DFT results

r2SCAN+rVV10 gives Mo0.5W0.5Te2 on HfSe2 an interlayer binding energy per unit area of 15.5 meV Å⁻², an interlayer distance d of 3.67 Å and an interfacial dipole of -0.131 eV.

r2SCAN+rVV10 with HSE06 band edges gives Pnma ZrGe(110) on Pbam Bi2Al4O9(010) (remark: this method failed a lab check: a barrier's change between two metals on one substrate) a Schottky barrier to the conduction band of 1.57 eV and a Schottky barrier to the valence band of 2.29 eV.

r2SCAN+rVV10 gives rhombohedral KLaS2(10-14) with a cubic TiN(100) overlayer a closest atomic contact across the interface of 2.71 Å and an interfacial dipole of 0.336 eV.

r2SCAN+rVV10 predicts that cubic Si(110) with a cubic ZnS(110) overlayer, lattice match 2 has a W_sep of 1.49 J/m2, a closest atomic contact across the interface of 2.17 Å and an interfacial dipole of -0.484 eV.

HSE06+SOC predicts that AlxGa1−xN (x = 0.75)/AlN on AlN(10−10) (remark: this method failed a lab check: barrier for holes) has a valence band offset of Al0.75Ga0.25N with respect to AlN of 0.251 eV.

r2SCAN+rVV10 gives Pmmn CuTe(001) on F-43m GaSb(110) (remark: this method failed a lab check: work of separation) a W_sep of 0.205 J/m2.

r2SCAN+rVV10 gives monoclinic Nb2O5(001) with a trigonal TiSe2(0001) overlayer a closest atomic contact across the interface of 2.94 Å and an interfacial dipole of -0.0849 eV.

r2SCAN meta-GGA gives the La3Hf–a-HfO2 interface (remark: a learned potential made the glass; this method failed a lab check: effective work function on HfO₂) an effective work function of the metal on the dielectric of 3.33 eV.

r2SCAN with HSE06 band edges gives the NiRh–a-Al2O3 interface (remark: a learned potential made the glass; doubtful) a Schottky barrier to the valence band of 3.84 eV.

r2SCAN+rVV10 gives trigonal La2O3(0001) with a trigonal BiPO4(0001) overlayer a W_sep of 1.43 J/m2, a closest atomic contact across the interface of 2.11 Å and an interfacial dipole of 1.38 eV.

r2SCAN meta-GGA gives La in contact with BP(001) a γ_int of -1.56 J/m2.

r2SCAN+rVV10 predicts that Cccm SrGa2Te4(010) on P-3m1 La2O2Se(0001) has a W_sep of 0.470 J/m2, a closest atomic contact across the interface of 2.32 Å and an interfacial dipole of 0.0608 eV.

r2SCAN+rVV10 predicts that monoclinic ScAl3N4(010) [wurtzite (11-20)] with a TaN(11-20) (P-6m2) overlayer (remark: this method failed a lab check: work of separation) has a W_sep of 2.58 J/m2.

r2SCAN with HSE06 band edges predicts that Pt on CdZnTe2(110) (remark: this method failed a lab check: a barrier's change between two contacts on one III–V crystal; this method failed a lab check: a barrier's change between two nitrides or other such compounds on Si or Ge) has a Schottky barrier to the conduction band of 0.681 eV and a Schottky barrier to the valence band of 0.795 eV.

r2SCAN+rVV10 gives γ′-Cu3Al(001) with a hexagonal Tb(0001) overlayer a W_sep of 2.96 J/m2, a closest atomic contact across the interface of 2.60 Å and a contact potential Vc of -1.53 eV.

r2SCAN+rVV10 with HSE06 band edges predicts that F-43m InSb(110) on P63mc CdS(11-20) has a valence band offset of InSb with respect to CdS of 1.73 eV and a conduction band offset of InSb with respect to CdS of -0.372 eV.